DFT results

| compound | system | theory | remark | segregation energy from a substitutional site in bulk NiAl (negative if bound) [eV] |
|---|---|---|---|---|
| Ti_Al substitution at the CSL Σ7 (321)[-111] symmetric tilt boundary in NiAl (CsCl structure) | Al substitutional site, 1.1 Å off the boundary plane, 1 solute/0.92 nm² | DFT-r2SCAN | not checked against measurements | -0.29 |